DFT results

Compound; Space group; Method; ε2^inter(0.5 eV); ε2^inter(0.75 eV); ε2^inter(1 eV); ε2^inter(1.25 eV); ε2^inter(1.5 eV); ε2^inter(2 eV)
Sc2Rh3Pt3; Pmmm; r²SCAN; 28; 41; 44; 40; 37; 17